W3S4Se2 in No. 8, two-dimensional crystal, N = 2 layers by LAK → hole mass (harmonic mean over directions) 1.206 m_e